Calculated properties

Compound; Space group; Method; Mean distance from the Sn site to its 6 nearest neighbours [Å]
TiSnSe2Te2; P2/m, No. 10; rVV10; 2.875
Sn6STe5; C2/m, No. 12; PBEsol; 3.102
Sn2S3Se; C2/m, No. 12; r2SCAN+D3(BJ); 2.604
Sn4AsI5; C2/m; HSE06; 3.180